Simulation summary

According to r2SCAN+rVV10, an SnS-type monolayer of Pb2SeTe (Pb and Se above, Pb and Te below) (after relaxation of an initially polar structure) (remark: not checked against measurements) has a valence band maximum relative to the vacuum above (at 0.89 of the way from Γ to X) of -4.472 eV and a conduction band minimum relative to the vacuum above (at 0.11 of the way from X to S) of -3.139 eV.